[r²SCAN+SOC] TiAgGa (P4/nmm): density of states within about 0.2 eV of the Fermi energy = 0.654 states/eV per atom
[HSE06] LaZnAl (C2/m): density of states within about 0.2 eV of the Fermi energy = 0.580 states/eV per atom